DFT results

- FeGe₂ in P4₂/mnm: HISS calculated smallest direct gap 1.518 eV, hole mass (harmonic mean over directions) 0.201 m_e
- PtPd5As in P4/mmm, -0.75% biaxial strain in the (001) plane: TM calculated band gap 0.0 eV